First-principles data

HSE06 ΔSCF on r2SCAN geometries predicts that a Ga atom (with a share of the trapped electrons; neighbours O at 1.87, 1.87 and 1.98 Å; nearest metal In at 2.60 Å; 1.51 Å from the defect) at an O vacancy holding one H (charge -1; as H on metal; the missing O was bonded to 2 In and 1 Ga; nearest metals Ga at 1.5 Å, In at 1.8 Å, In at 2.3 Å, Zn at 3.1 Å and Zn at 3.2 Å) in non-crystalline InGaZnO4 formed by cooling at 3 kelvin per picosecond (remark: not checked against measurements; a learned potential made the glass; it may ionize in a larger cell; metals trap two of the electrons, and in HSE06 such forms are almost never as stable as charge +1; without the cell's charged background, about 0.2 eV higher per unit of positive charge) has a Ga 2p binding energy relative to the average for gallium in the defect-free film of -0.58 eV.